DFT results

According to HISS+SOC, a Rb2AuCuTe2(100) slab (space group C2/m, monoclinic) (film thickness 8.0 Å) has an electron affinity of 1.8 eV. At the GGA-PBEsol level, Ba15ZrCa8Au8 (space group I4mm, tetragonal) shows a density of states within about 0.4 eV of the Fermi level of 1.031 states/eV per atom. At the GGA-PBEsol level, Mg(Sn) (4-fold site) in Ba2Pd4Sn3Bi (space group P-4m2, tetragonal) (1/9 substitution) shows a lattice constant a of 4.754 Å, a lattice constant c of 10.71 Å, a mean distance from the doped site to its 4 nearest neighbours of 2.822 Å and a change in volume per atom of -0.356 %. According to r²SCAN, Cs2PuO2Br4 (space group C2/m, monoclinic) (remark: doubtful: it includes the strain energy of another functional's geometry) has a formation energy of -2.2 eV per atom.